{"formula": "Pb₅SrSi₂Cl₄", "sg": "C2/m", "xc": "HISS", "highest Gamma-point phonon wavenumber of the calculated cell [cm-1]": 321.2}